{"formula": "Ir2Co5", "sg": "R-3m", "case": "+0.75% biaxial strain in the (0001) plane", "xc": "DFT (PBEsol)", "unit-cell edge length a [Å]": 2.606, "unit-cell edge length c [Å]": 42.49, "crystallographic density Dx [g/cm3]": 13.54, "average distance from each atom to its closest neighbor [Å]": 2.473, "minimum distance from Co to its nearest neighbors [Å]": 2.415, "maximum distance from Co to its first-shell neighbors [Å]": 2.606}
{"formula": "orthorhombic TiCo₃Ni₅", "sg": "Imm2, orthorhombic", "xc": "DFT (PBEsol)", "formation energy from the elements [eV/atom]": -0.14}
{"formula": "SrSnZr2O6", "sg": "R3", "case": "at 16 GPa", "xc": "MS-B86bl", "electron band mass [m_0]": 0.67}
{"formula": "rhombohedral Mn₃Fe₂Co₂", "sg": "R3m, rhombohedral", "case": "+1% (0001) biaxial strain, out-of-plane dimension fixed", "xc": "BEEF-vdW", "mean density of states in a window of roughly ±0.2 eV centred on EF [states/eV per atom]": 1.585}
{"formula": "orthorhombic TaSe₅", "sg": "Cmcm, orthorhombic", "case": "+1% biaxial strain parallel to (100)", "xc": "HSE06+D3(BJ)", "V/N [Å^3/atom]": 23.4}
{"formula": "trigonal AlSiSb", "sg": "P3m1, trigonal", "case": "-3% biaxial strain parallel to (11-20)", "xc": "M06-2X", "theoretical bandgap [eV]": 2.28}
{"formula": "C6H2Cl2O4", "sg": "P21/c", "case": "at 6 GPa", "xc": "r2SCAN+D3(BJ)", "maximum distance from H to its first-shell neighbors [Å]": 1.002, "volumetric strain [%]": -17.25}
{"formula": "tetragonal Ti₄NiAg", "sg": "P4/mmm, tetragonal", "case": "+1% biaxial strain parallel to (110)", "xc": "PET-OMat-S (machine-learned potential)", "V/N [Å^3/atom]": 16.2}
{"formula": "tetragonal Zn₂GePbAs₄", "sg": "I-42m, tetragonal", "xc": "BLYP", "mean density of states in a window of roughly ±0.2 eV centred on EF [states/eV per atom]": 0.088}
{"formula": "tetragonal Cd₂Sn₂STe₃", "sg": "P4mm, tetragonal", "xc": "v2-sregTM", "reflectance at 589 nm [%]": 49.44, "index of refraction at 193 nm": 1.198, "optical extinction coefficient at a wavelength of 193 nm": 1.908}
{"formula": "C4H6Cl10Ge4", "sg": "P-1", "case": "on the lattice of C4H6Cl10Si4", "xc": "HSE06+D3", "theoretical bandgap [eV]": 5.32}
{"formula": "cubic ScPd₂Cd", "sg": "Fm-3m, cubic", "xc": "DFT-LDA", "mean density of states in a window of roughly ±0.2 eV centred on EF [states/eV per atom]": 0.568, "Fermi velocity averaged over the Fermi surface [10⁵ m/s]": 6.292, "shear modulus (VRH average) [GPa]": 24.17, "Young's modulus (Voigt–Reuss–Hill average) [GPa]": 68.81, "elastic modulus C11 [GPa]": 152.8, "elastic modulus C12 [GPa]": 148.7}